crystal  space group  system  functional  remark  result
diffusion of the interstitial H along the coincidence interface of tetragonal MoSi2(110) with TiN(001)  -  matched at 6:12 surface cells, rotated by 1.7°, TiN strained by 2.7% and -3.8%  DFT (r2SCAN)  this method missed its lab check; an idealized interface  activation energy for migration along [-111] 0.83 eV; in-plane hopping barrier perpendicular to [-111] 0.83 eV; lowest activation energy for migration along the boundary minus that in the bulk 0.47 eV; migration barrier in the easiest direction minus the bulk's, plus the segregation energy -0.56 eV
hexagonal Hf (hafnium metal)  P63/mmc  vacancy-mediated migration of nickel, on Hf's site, paired with a vacancy of Hf  RPBE on r2SCAN geometries  not checked against measurements  in-plane migration barrier, (001) plane 0.64 eV; upper bound on the migration barrier for three-dimensional diffusion 0.73 eV; highest transition-state energy among the impurity hops, referenced to the ground-state impurity–vacancy complex 0.64 eV; Eb(solute–vacancy), with Eb > 0 for attraction 0.11 eV
diffusion of the pair of substitutional Ta and a vacancy on Si sites in bulk C11b MoSi2  -  -  DFT (PBEsol)  not checked against measurements  migration energy barrier 1.24 eV
diffusion of the pair of substitutional P and a vacancy on Al sites along the Σ5 (310)[001] symmetric tilt grain boundary in CsCl-type RhAl  -  -  RPBE  not checked against measurements; a path might leave an antisite behind  activation energy for migration along [1-30] 3.28 eV; lowest activation energy for migration along the boundary minus that in the bulk -0.70 eV; migration barrier in the easiest direction minus the bulk's, plus the segregation energy -2.05 eV
hexagonal TaSi2 (tantalum disilicide)  P6222  vacancy-mediated migration of scandium, on Ta's site, paired with a vacancy of Ta  DFT (r2SCAN)  not checked against measurements; an upper bound; activation energies built on it missed their lab check  Em along [001] 5.86 eV; upper bound on the migration barrier for three-dimensional diffusion 5.91 eV; highest transition-state energy among the impurity hops, referenced to the ground-state impurity–vacancy complex 5.54 eV
hexagonal MoP (molybdenum monophosphide)  P-6m2  Fe_i diffusion  RPBE on r2SCAN geometries  not checked against measurements  Em along [001] 1.53 eV; activation energy for migration in three dimensions 2.82 eV; formation energy of the highest transition state for Fe migration, referenced to bulk Fe 4.63 eV
diffusion of the pair of substitutional P and a vacancy on Ni sites in bulk CsCl-type NiAl  -  -  DFT (r2SCAN)  not checked against measurements; a path might leave an antisite behind  migration energy barrier 1.99 eV
hexagonal TiB2 (titanium diboride)  P6/mmm  Pt_i diffusion  optB86b-vdW on r2SCAN geometries  not checked against measurements  in-plane migration barrier, (001) plane 2.24 eV; activation energy for migration in three dimensions 3.12 eV; true interstitial energy above the ground-state configuration on a host lattice site 1.79 eV; interstitial migration energy Em along a path that never takes a substitutional site 0.45 eV